crystal	symmetry	case	theory	electronic density of states near the Fermi level (within about 0.2 eV) [states/eV per atom]	avg. Fermi velocity v_F [10⁵ m/s]	strain-induced change in total energy [meV per atom]	mean biaxial stress (tension positive) [GPa]
TiVCo2	Pmm2	+2.4% (001) biaxial strain	PBE	1.467	2.238	11.20	5.389